{"compound": "gas-phase negative ion formation via e⁻ + RhH2Cl → RhHCl⁻ + H", "method": "B2GP-PLYP-D3(BJ)//ωB97X-D3(BJ)", "remark": "not checked against measurements; a species has a lower, rearranged form", "thermochemical threshold energy at 0 K [eV]": 0.53}
{"compound": "a-Ga-Zn-O (Ga:Zn = 1:1) containing an O_i defect", "system": "at a site where it rests at charge 0 as a peroxide ion, with O bonded to Zn at 2.02 Å, Ga at 2.04 Å, Zn at 2.25 Å, and O bonded to Zn at 1.99 Å, Zn at 2.02 Å", "method": "DD-PBE0", "remark": "a learned potential made the glass; not checked against measurements, and a related check on crystals missed; a single hole may be bound too weakly; one site in one model", "effective correlation energy U [eV]": -0.93}
{"compound": "solute O at the asymmetric Σ75 (3 -4 0)/(2 -11 10) interface between two CsCl-type NiAl grains misoriented by 52.2°", "system": "energetically lowest configuration sampled, 3.25 solute atoms per square nanometre", "method": "r2SCAN + Landauer transport", "remark": "this method missed its lab check on pure metals' clean boundaries; a lower structure may exist; may depend on the cell's size; may not be converged", "specific resistance [fΩ m²]": 1.01, "mean electron reflection probability (incident from the (3 -4 0) grain) [%]": 50.9, "mean electron reflection probability (incident from the (2 -11 10) grain) [%]": 51.3, "Landauer conductance per area [×10¹⁵ S/m²]": 0.5038}
{"compound": "amorphous HfO2 with 6.7 OH per nm²", "system": "reaction O-H* + HfCp2Me2 → O-Hf(C5H5)Me2* + CpH (HfCp2Me2 = bis(cyclopentadienyl)dimethylhafnium) at a full inhibitor layer of bis(dimethylamino)dimethylsilane (bound by SiMe2(NMe2)2 + H* → SiC4H12N* + C2H7N; 1.7 per nm²), 1.19 nm² cell, gas at 10 Pa", "method": "transition-state theory on ωB97M-V//r2SCAN+rVV10", "remark": "not checked against measurements; an upper limit; from a constrained structure, not a true saddle; includes a rearrangement of the surface; one patch of a glass that a learned potential made; the final products' energy is unknown; the true top may be higher; with estimated vibrations", "log10 of the net rate per site in s⁻¹, ignoring competing reactions (150 °C)": -24.3, "log10 of the net rate per site in s⁻¹, ignoring competing reactions (250 °C)": -20.1, "log10 of the net rate per site in s⁻¹, ignoring competing reactions (350 °C)": -17.3}
{"compound": "ZnInGaO4", "space_group": "R3m", "system": "Ba atom occupying an In lattice site (Ba_In)", "method": "r2SCAN", "Bader charge of the Ba atom (defect charge -1) [e]": 1.51}
{"compound": "OH-terminated α-cristobalite SiO2(101) bearing 4.9 single Si–OH groups per square nanometer", "system": "C atom (in a molecule with no bond to the surface; bonded to 3 C and Ru; one of 3 alike) of intact adsorbed (2,4-dimethylpentadienyl)(ethylcyclopentadienyl)ruthenium, 0.61 nm⁻² coverage", "method": "r2SCAN ΔSCF on r2SCAN+rVV10 geometries", "remark": "its lab check passed, but had no case like this", "core-level C 1s binding energy (from the vacuum level of the adsorbate-free surface, calibrated to one measured line) [eV]": 290.42}
{"compound": "the gas-phase dissociative electron attachment e⁻ + ZrCl3(OMe) → ZrCl2(OMe) + Cl⁻", "method": "r2SCAN-D4//ωB97X-D3(BJ)", "remark": "not checked against measurements", "thermochemical threshold energy at 0 K [eV]": 1.45}
{"compound": "MgO", "space_group": "Fm-3m", "system": "B–Ti complex (B_Mg–Ti_Mg), q = +2, point group C1, approximately Cs", "method": "PBEsol at r2SCAN's lattice", "mean distance from B to 3 O neighbours (for the defect's B) [Å]": 1.412}
{"compound": "amorphous In-Ga-Zn-O (In:Ga:Zn = 2:3:1)", "system": "In atom (bonded to 6 O at 2.08 to 2.30 Å), quenched structure 1, no defects", "method": "r2SCAN with semicore states", "remark": "such values missed their lab check, which had only other elements; a learned potential made the glass", "quadrupole coupling C_Q of ¹¹⁵In [MHz]": -292}
{"compound": "wurtzite-structure AlN with 8.33% of its cation sites occupied by Lu", "system": "biaxially strained (+3%) (0001) film, single Al44Lu4N48 SQS, coherent polarization reversal through the layered hexagonal phase", "method": "HSE06 on r2SCAN+rVV10 geometries", "calculated band gap (at the transition state) [eV]": 4.19}
{"compound": "Si(110), H-capped at every top Si atom, with Br in place of 0.8 H per nm²", "system": "periodic surface cell, 1.25 nm² in area", "method": "r2SCAN+rVV10", "remark": "from a provisional projection", "mean Br-Si ICOHP (added Br bonded to 1 Si) [eV]": -5.91, "mean Br-Si bond order ICOBI (added Br bonded to 1 Si)": 0.87}
{"compound": "an adlayer of atomic Si on Si-terminated NiSi2(111)", "system": "1.15 nm² cell", "method": "r2SCAN+rVV10//rev-vdW-DF2", "remark": "not checked against measurements; lies above a mixture of thinner and denser layers in rev-vdW-DF2", "mean formation energy per adsorbate (5.2 per nm², against SiH4(g) and H2(g)) [eV]": 0.05, "mean formation energy per adsorbate (10.4 per nm², against SiH4(g) and H2(g)) [eV]": -0.02, "mean formation energy per adsorbate (13.0 per nm², against SiH4(g) and H2(g)) [eV]": 0.00}
{"compound": "3C-SiC", "space_group": "F-43m", "system": "B atom occupying a Si lattice site (B_Si), 3C polytype, charge 0, spin 1/2, about C3v symmetry, nucleus: Si with 4 C at 1.88 to 1.91 Å, 4.9 Å from the atom with the most spin, mean of 3 alike", "method": "r2SCAN on HSE06 geometries", "net spin on the atom (in its Voronoi cell) [electrons]": 0.009}
{"compound": "gaseous PCl2(NHMe)", "method": "PBE0-D3(BJ)", "dipole moment [D]": 3.11, "HOMO energy [eV]": -7.70, "calculated HOMO-LUMO gap [eV]": 6.83, "zero-point energy [kJ/mol]": 153.7, "standard entropy at 298 K [J/(mol K)]": 359, "harmonic wavenumber of the strongest infrared band [cm-1]": 473}
{"compound": "amorphous In2O3", "system": "O atom (neighbours In at 2.05 Å (which has 4 O), In at 2.12 Å (6 O), In at 2.20 Å (5 O); 2.12 Å from the defect) at an O vacancy (charge +2; the missing O was bonded to 4 In; nearest metals In at 2.2 Å, In at 2.5 Å, In at 2.9 Å, In at 3.0 Å and In at 3.6 Å), 1 eV broadening, energy scale calibrated to ZnO's measured peak", "method": "r2SCAN with a full core hole", "remark": "such values missed their lab check; a learned potential made the glass", "onset of the O K-edge absorption (where the cross-section reaches 0.25 Mb) [eV]": 531.18, "centroid of the O K-edge absorption (over 528 to 548 eV) [eV]": 538.20, "peak energy of the O K-edge absorption (1st of 3 peaks) [eV]": 532.8, "peak energy of the O K-edge absorption (2nd of 3 peaks) [eV]": 538.0, "peak energy of the O K-edge absorption (3rd of 3 peaks) [eV]": 546.6}
{"compound": "reaction Ta(N(CH3)2)2(NH3)* → Ta(HN(CH3)2)(N(CH3)2)(NH2)* on N-terminated ε-TaN(10-11)", "method": "rev-vdW-DF2", "remark": "this method missed its lab check", "activation barrier from the adsorbed reactant [eV]": 1.24}
{"compound": "wurtzite-type AlN with lithium substituted on 12.5% and tantalum on 12.5% of the cation sites", "system": "fully relaxed, single Al36Li6Ta6N48 SQS", "method": "r2SCAN", "remark": "the gap is narrow, which makes responses unsure", "longitudinal sound speed along c at open circuit [km/s]": 7.08}
{"compound": "Ag(110) substrate with a pseudomorphic Re coating", "method": "r2SCAN+rVV10", "remark": "this method missed its lab check on wetting", "energy per atom to add monolayer 1 from the unstrained bulk metal (negative if it wets) [eV]": 3.87, "energy per atom to add monolayer 2 from the unstrained bulk metal [eV]": -0.83, "energy per atom to add monolayer 3 from the unstrained bulk metal [eV]": 0.02, "change in surface energy from the first monolayer, against the bulk metal [J/m²]": 5.27, "binding energy per atom of the first monolayer against free atoms (positive if bound) [eV]": 4.09, "energy per atom to bury the first monolayer under the substrate's top layer [eV]": -0.83}
{"compound": "reaction Si(CH3)(N(C(CH3)(NCH(CH3)2))(CH(CH3)2))* → SiN(C(CH3)(NCH(CH3)2))(CH(CH3)2)* + CH3* on Cu(111)", "method": "optB88-vdW//rev-vdW-DF2", "remark": "not checked against measurements", "reaction energy (each species adsorbed separately) [eV]": 0.77}
{"compound": "RuAl(110) (clean surface)", "system": "Si atom (in C6H15O3Si; bonded to 3 O, and to Ru of the surface) of reacted Si(OEt)4 (split into C6H15O3Si (on Al and Ru) and C2H5O (on Al and Ru)), 1.00 nm⁻² coverage", "method": "r2SCAN on r2SCAN+rVV10 geometries", "remark": "other products may be lower", "Bader charge of Si (ground state) [e]": 2.32, "Bader charge of Si (with the core hole, counting its charge) [e]": 2.00, "adsorbate's gain of Bader electrons with the core hole (which overstates the charge transfer)": 1.08}
{"compound": "sapphire (Al2O3)", "system": "Si atom occupying an Al lattice site (Si_Al), charge 0, spin 1/2, about C3 symmetry, nucleus: Si with 3 O at 1.73 Å, part of the defect and with the most spin", "method": "PBEsol on HSE06 geometries", "remark": "this charge is never the stable one", "net spin on the atom (in its Voronoi cell) [electrons]": 0.459}
{"compound": "TiRe", "space_group": "Pm-3m", "system": "r2SCAN structure", "method": "HSE06 + Boltzmann transport with a constant relaxation time", "remark": "the same calculation in r2SCAN missed its lab check on Hall coefficients for a constant mean free path", "ordinary weak-field Hall coefficient at 295 K (negative if electron-like) [×10⁻¹⁰ m³/C]": 1.33}
{"compound": "surface step MoHF5* + H* → MoF5* + H2* on the (110) face of molybdenum", "method": "harmonic transition-state theory on optB88-vdW//rev-vdW-DF2", "remark": "the same calculation in rev-vdW-DF2 missed its lab check on barriers; only an estimate, as no saddle converged", "log10 of the forward rate constant in s⁻¹ (200 °C, per site at unit coverages)": 3.7, "log10 of the forward rate constant in s⁻¹ (300 °C, per site at unit coverages)": 5.7, "log10 of the forward rate constant in s⁻¹ (400 °C, per site at unit coverages)": 7.1, "log10 of the backward rate constant in s⁻¹ (300 °C, per site at unit coverages)": 5.8}
{"compound": "amorphous In-Ga-Zn-O (In:Ga:Zn = 4:2:3)", "system": "Ga atom (bonded to 5 O; 3.15 Å from the defect) at interstitial H (charge -1; as a hydroxyl; nearest metals Ga at 2.3 Å, Zn at 2.5 Å, Zn at 2.5 Å, Zn at 2.5 Å and Ga at 2.6 Å)", "method": "r2SCAN", "remark": "not checked against measurements; a learned potential made the glass; it may ionize in a larger cell; metals trap two of the electrons, and in HSE06 such forms are almost never as stable as charge +1; without the cell's charged background, about 0.2 eV higher per unit of positive charge; with the core hole its sign may differ", "initial-state Ga 1s binding-energy shift (relative to its element's mean in the defect-free film) [eV]": 0.23, "initial-state Ga 1s binding-energy shift (relative to the same atom without the defect) [eV]": 0.04}